First-principles data

At the rev-vdW-DF2 level, the band of the O-H stretch of hydrogen-bonded OH bonded to Si (2 modes per cell) at the reacting site before the step O-H* + O-MoOCl3* → (O)2MoOCl2* + HCl (earlier: MoOCl4 binds at O-H and loses Cl as HCl) on amorphous SiO2 surface with 4.1 OH groups per nm² (slab model with a cell area of 1.5 nm²) (remark: such values missed their lab check in r2SCAN+rVV10; one small patch, and a learned potential made the glass) shows an intensity-weighted band center in the harmonic approximation of 3453 cm^-1.
At the GGA-PBEsol level, the band of the antisymmetric deformation of CH3 bonded to C (mixed with the antisymmetric deformation of CH3 bonded to N; 12 modes per cell) at the reacting site after the step N-H* + Mo(NtBu)2(NMe2)2 → N-Mo(NtBu)2(NMe2)* + HNMe2 on β-Si3N4(0001) with 6.0 NH2/nm² and 6.0 NH/nm² (slab model with a cell area of 1.5 nm²) (remark: such values missed their lab check in r2SCAN+rVV10; the product may have lower forms) shows an intensity-weighted band center in the harmonic approximation of 1412 cm^-1.
According to r²SCAN, a S–Fe defect pair (S_N–Fe_Ga) in wurtzite GaN (charge 0, Cs symmetry, local vibrational mode: the 3rd highest of 3, in a phonon gap) (remark: its lab check passed, but had no case like this) has a harmonic wavenumber ν̃ of 399 cm^-1 and a harmonic frequency with ³⁴S substituted for the defect's ³²S of 391 cm^-1.
According to GGA-PBEsol, the band of the bend of SiH bonded to three Si (4 modes per cell) beside the reacting site before the step B2H6(g) → BH3* + BH3(g) (at two neighbouring top atoms (bare Si and bare Si)) on otherwise H-passivated (111) surface of Si (slab model with a cell area of 1.2 nm²) has an intensity-weighted band center in the harmonic approximation of 590 cm^-1.
According to rev-vdW-DF2, the band of the antisymmetric deformation of CH3 bonded to C (4 modes per cell) at the reacting site after the step AlMe2(OiPr) → AlMe(OiPr)* + Me* on pristine Mo(110) (slab model with a cell area of 1.1 nm²) (remark: such values missed their lab check in r2SCAN+rVV10; the product may have lower forms) has an intensity-weighted band center in the harmonic approximation of 1428 cm^-1.
According to rev-vdW-DF2, the band of the antisymmetric Mo-O stretch of O bonded to Mo (one mode per cell) at the reacting site before the step O-H* + O-MoO2Cl* → (O)2MoO2* + HCl (earlier: MoO2Cl2 binds at O-H and loses Cl as HCl) on amorphous InGaZnO4 surface with 6.9 OH groups per nm² (slab model with a cell area of 1.2 nm²) (remark: such values missed their lab check in r2SCAN+rVV10; one small patch, and a learned potential made the glass) has a band position (harmonic approximation) of 909 cm^-1.
At the GGA-PBEsol level, the band of the antisymmetric Al-O stretch of OH bonded to two Al (mixed with the bend of OH bonded to two Al; one mode per cell) at the reacting site before the step O-H* + (O)2HfCl2* → (O)3HfCl* + HCl (earlier: HfCl4 binds at O-H and loses Cl as HCl, then the grafted group loses Cl as HCl to another O-H) on hydroxylated α-Al2O3(0001), with 15.3 bridging OH per nm² (1.4 nm² cell) (remark: such values missed their lab check in r2SCAN+rVV10; less sure, as it couples to atoms that were held) shows a band position (harmonic approximation) of 601 cm^-1.
At the PBEsol at r2SCAN's lattice level, N in an interstitial position in zincblende GaAs (F-43m) (charge +1, Cs symmetry, local vibrational mode: the 2nd highest of 3) (remark: the structure may be metastable in r2SCAN) shows a vibrational wavenumber in the harmonic approximation using a cell with 64 sites and a single k point of 637 cm^-1.
According to r2SCAN+rVV10, a gain peak (mostly the O-H stretch of weakly hydrogen-bonded OH bonded to three La; the 2nd highest in wavenumber of 3 such) in the infrared difference spectrum (after less before, reacting groups only, field normal to the surface, 20 cm-1 line width) of the step O-H* + HfCl4 → O-HfCl3* + HCl on hydroxylated hexagonal La2O3(0001) surface with 10.0 OH/nm² (slab model with a cell area of 1.2 nm²) (remark: such values missed their lab check in r2SCAN+rVV10; one of several forms of this termination; the product may have lower forms) has a band position (harmonic approximation) of 3758 cm^-1.
At the GGA-PBEsol level, the band of the skeletal bend at Mo bonded to Cl, Ge and two O (one mode per cell) at the reacting site after the step Ge-H* + MoO2Cl2 → Ge-MoO2Cl* + HCl on (111) face of germanium with one hydrogen atom chemisorbed on each outermost atom (slab model with a cell area of 1.2 nm²) (remark: the product may have lower forms) shows a band position (harmonic approximation) of 323 cm^-1.
According to r²SCAN, an O–Be defect pair (O_i–Be_Si) in 4H-SiC (4H polytype, charge -1, Cs symmetry, local vibrational mode: the 3rd highest of 4, in a phonon gap) (remark: its lab check passed, but had no case like this) has a harmonic wavenumber ν̃ of 710 cm^-1 and a harmonic LVM frequency with the defect's ¹⁶O replaced by ¹⁸O of 708 cm^-1.
According to rev-vdW-DF2, the band of the O-H stretch of OH bonded to Hf and Mo (one mode per cell) at the reacting site after the step O-H* + MoO2Cl2 → O-MoO2Cl* + HCl on amorphous HfO2 surface with 6.7 OH groups per nm² (slab model with a cell area of 1.2 nm²) (remark: such values missed their lab check in r2SCAN+rVV10; one small patch, and a learned potential made the glass; the product may have lower forms) has a band position (harmonic approximation) of 3581 cm^-1.